DFT results

PBEsol on HSE06 geometries gives a scandium dopant on a hafnium site next to a fluorine dopant on an oxygen site in HZO (space group Pc, monoclinic) (polar orthorhombic phase, Hf and Zr in alternate (001) planes, charge -1, spin 1/2, on the O site with 2 Hf and 1 Zr at a mean 2.11 Å, about C1 symmetry, nucleus: Zr with 6 O at 2.08 to 2.27 Å and 1 F at 2.34 Å, with the most spin) (remark: hardly checked against measurements for such a metal; the orbital term is left out, and may be large; the isotropic part lacks core polarization) an axial ⁹¹Zr hyperfine coupling b (A∥ = a + 2b) of -14.6 MHz. DD-PBE0 on HSE06 geometries predicts that the fluorine interstitial next to a nitrogen dopant on an oxygen site in monoclinic zirconium dioxide (space group P21/c, monoclinic) (charge -1, spin 1/2, on the O site with 3 Zr at a mean 2.09 Å, about C1 symmetry, nucleus: Zr with 7 O at 2.05 to 2.29 Å, 4.4 Å from the atom with the most spin) (remark: this charge is never the stable one; the isotropic part lacks core polarization) has an axial ⁹¹Zr hyperfine coupling b (A∥ = a + 2b) of -1.26 MHz.